DFT results

hybrid DFT (HSE06) run on monoclinic HfO2, Ti_{Hf}–S_{O} finished: net spin moment (charge +4) = 0 μB, net spin moment (charge +2) = 0 μB, net spin moment (charge 0) = 0 μB, net spin moment (charge -1) = 1 μB, net spin moment (charge -2) = 2 μB